Formula & Symmetry & Functional & Lowest optical phonon at the zone centre (negative if imaginary) [cm⁻¹] \\
\hline
La$_2$AgSn$_2$ & P4/mbm, tetragonal & DFT-PBEsol & 33.47 \\